Simulation summary

Mo2SSe2Te (No. 156), P3m1 order with 23% unlike pairs by r²SCAN+rVV10 (remark: doubtful: it includes the strain energy of another functional's geometry) → energy relative to the P3m1 ordering with 8% unlike pairs -2.267 meV per atom